First-principles data

When a Ga atom (bonded to 4 O; 4.00 Å from the defect) at an O vacancy holding two H (charge 0; as two H on metals; the missing O was bonded to 2 In and 1 Zn; nearest metals In at 2.0 Å, Zn at 2.1 Å, In at 2.1 Å, Zn at 3.6 Å and Zn at 3.6 Å) in amorphous InGaZnO4 of low density (5.53 g/cm³) is calculated with r2SCAN meta-GGA (remark: not checked against measurements; a learned potential made the glass; with the core hole its sign may differ), the initial-state Ga 1s binding-energy shift (relative to its element's mean in the defect-free film) is -0.44 eV and the initial-state Ga 1s binding-energy shift (relative to the same atom without the defect) is 0.04 eV.